Simulation summary

According to r2SCAN, the (100) surface of cubic BaTiO3 (Pm-3m) (ending in BaO over TiO2, from the bulk band edges) has an ionization potential of 2.93 eV.
According to r2SCAN, Si replacing Zn complexed with Si replacing Zn in zincite (ZnO) (remark: Si_Zn–Si_Zn(+4) may not be converged) has a lowest energy found relative to the nearest pair (charge +4, 4.56 Å apart) of -0.87 eV.